Calculated properties

With r2SCAN, we obtain for Cs3Mn2Se4 in C2/c a modulus of rigidity (G) of 5 GPa and a modulus of elasticity in tension of 13 GPa.
With r2SCAN, we obtain for Hf3V2O8 in P2/c a modulus of rigidity (G) of 75 GPa and a modulus of elasticity in tension of 196 GPa.
Calculations on MnNi3Si8 in Pm-3m with r2SCAN yield a modulus of rigidity (G) of 69 GPa and a modulus of elasticity in tension of 181 GPa.
Calculations on AlNb<sub>4</sub>O<sub>10</sub> in P4<sub>2</sub>/mnm with r2SCAN yield a modulus of rigidity (G) of 107 GPa and a modulus of elasticity in tension of 280 GPa.
With r2SCAN, we obtain for Li7Ti2S6 in R-3 a modulus of rigidity (G) of 35 GPa and a modulus of elasticity in tension of 88 GPa.
With r2SCAN, we obtain for HfTiMn4 in R3m a modulus of rigidity (G) of 89 GPa and a modulus of elasticity in tension of 174 GPa.
With r2SCAN, we obtain for PtTi<sub>4</sub>N<sub>3</sub> in P6<sub>3</sub>/mmc a modulus of rigidity (G) of 98.8 GPa and a modulus of elasticity in tension of 262 GPa.
Calculations on YTiRuO<sub>6</sub> in P-31c with r2SCAN yield a modulus of rigidity (G) of 73 GPa and a modulus of elasticity in tension of 191 GPa.
Calculations on Cr<sub>4</sub>Co<sub>11</sub>H<sub>15</sub> in I4/m with r2SCAN yield a modulus of rigidity (G) of 95 GPa and a modulus of elasticity in tension of 235 GPa.
With r2SCAN, we obtain for WRe<sub>2</sub>Os<sub>2</sub>C<sub>2</sub> in P6<sub>3</sub>/mmc a modulus of rigidity (G) of 278 GPa and a modulus of elasticity in tension of 681 GPa.
Calculations on Fe<sub>3</sub>Ni<sub>24</sub>AlSi<sub>4</sub> in Pm-3m with r2SCAN yield a modulus of rigidity (G) of 107 GPa and a modulus of elasticity in tension of 278 GPa.
Calculations on Sr<sub>2</sub>Al<sub>6</sub>O<sub>11</sub> in Pnnm with r2SCAN yield a modulus of rigidity (G) of 71 GPa and a modulus of elasticity in tension of 178 GPa.
With PBEsol, we obtain for La2FeGe4 in Amm2 a modulus of rigidity (G) of 48 GPa and a modulus of elasticity in tension of 120 GPa.
With r2SCAN, we obtain for CdPo in Pnnm a modulus of rigidity (G) of 10 GPa and a modulus of elasticity in tension of 25 GPa.
Calculations on Ti3NiCu2 in P-3m1 with PBEsol yield a modulus of rigidity (G) of 18 GPa and a modulus of elasticity in tension of 51 GPa.
With r2SCAN, we obtain for BeWN2 in Pnnm a modulus of rigidity (G) of 192 GPa and a modulus of elasticity in tension of 469 GPa.
Calculations on AlTh2ON3 in I4mm with r2SCAN yield a modulus of rigidity (G) of 118 GPa and a modulus of elasticity in tension of 295 GPa.
With r²SCAN+rVV10, we obtain for Ca<sub>2</sub>SnI<sub>3</sub> in P3m1 a modulus of rigidity (G) of 10 GPa and a modulus of elasticity in tension of 25 GPa.
With r2SCAN, we obtain for Sr3NiPd8 in R3m a modulus of rigidity (G) of 35 GPa and a modulus of elasticity in tension of 93 GPa.
With r2SCAN, we obtain for Ir<sub>2</sub>VO<sub>6</sub> in P4<sub>2</sub>/mnm a modulus of rigidity (G) of 111 GPa and a modulus of elasticity in tension of 293 GPa.
With r2SCAN, we obtain for LaMn<sub>2</sub>SiC in Cmcm a modulus of rigidity (G) of 73 GPa and a modulus of elasticity in tension of 173 GPa.
With r²SCAN+D4, we obtain for S6O18 in R-3 a modulus of rigidity (G) of 5 GPa and a modulus of elasticity in tension of 14 GPa.
With r2SCAN, we obtain for La<sub>5</sub>Cu<sub>4</sub>GaAl<sub>15</sub> in I4mm a modulus of rigidity (G) of 55 GPa and a modulus of elasticity in tension of 136 GPa.
Calculations on Mn<sub>2</sub>FeGe in P4/mmm with r2SCAN yield a modulus of rigidity (G) of 60 GPa and a modulus of elasticity in tension of 152 GPa.
Calculations on SrNi<sub>2</sub>As<sub>2</sub> in I4/mmm with r2SCAN yield a modulus of rigidity (G) of 33 GPa and a modulus of elasticity in tension of 84 GPa.
With r2SCAN, we obtain for ScHf<sub>2</sub>B<sub>2</sub> in P4/mbm a modulus of rigidity (G) of 98.1 GPa and a modulus of elasticity in tension of 242 GPa.
With r2SCAN, we obtain for α-LiAlO<sub>2</sub> in R-3m a modulus of rigidity (G) of 115 GPa and a modulus of elasticity in tension of 278 GPa.
Calculations on NaCaVO<sub>4</sub> in Cmcm with r2SCAN yield a modulus of rigidity (G) of 38 GPa and a modulus of elasticity in tension of 98 GPa.
Calculations on ZnTi<sub>2</sub>Te<sub>4</sub> in Fd-3m with r2SCAN yield a modulus of rigidity (G) of 23 GPa and a modulus of elasticity in tension of 61 GPa.
Calculations on CuFeO<sub>2</sub> in Pca2<sub>1</sub> with r²SCAN+U yield a modulus of rigidity (G) of 19 GPa and a modulus of elasticity in tension of 52 GPa.
Calculations on cubic CaZrF6 in Fm-3m with r2SCAN yield a modulus of rigidity (G) of 24 GPa and a modulus of elasticity in tension of 64 GPa.
Calculations on Th3SiPON in R3m with r2SCAN yield a modulus of rigidity (G) of 61 GPa and a modulus of elasticity in tension of 157 GPa.